compound, symmetry, method, "calculated band gap, with any spin-orbit shift, less the depth of the self-trapped electron's level [eV]"
GeNaO5RbTi, Cmme, "derived from HSE06, and from the study of self-trapping (r2SCAN, with the carrier's self-interaction removed), with any spin-orbit correction", 2.39
CaCs2F6Hg, R3, "derived from HSE06, and from the study of self-trapping (r2SCAN, with the carrier's self-interaction removed), with any spin-orbit correction", 1.69
BaCaFO5RbTe, P4/nmm, "derived from HSE06, and from the study of self-trapping (r2SCAN, with the carrier's self-interaction removed), with any spin-orbit correction", 1.47
Ca3TeO6, R-3, "derived from HSE06, and from the study of self-trapping (r2SCAN, with the carrier's self-interaction removed), with any spin-orbit correction", 2.80
Hf2O9V2, Cmce, "derived from HSE06, and from the study of self-trapping (r2SCAN, with the carrier's self-interaction removed), with any spin-orbit correction", 2.49